[r2SCAN meta-GGA] V2N (P-31m), B migration by the interstitial mechanism, at the highest saddle for diffusion within the (001) plane, B next to 6 V: vibrational energy ħω of B in the fixed host (lower of two modes across the path) = 69 meV, vibrational energy ħω of B in the fixed host (higher of two modes across the path) = 123 meV
[r2SCAN meta-GGA] RuO2 (P42/mnm), B trapped at a vacancy of Ru, B next to 3 O (remark: run without spin, though r2SCAN would give the crystal moments): vibrational energy ħω of B in the fixed host (lowest of three modes) = 73 meV, vibrational energy ħω of B in the fixed host (middle of three modes) = 117 meV, vibrational energy ħω of B in the fixed host (highest of three modes) = 125 meV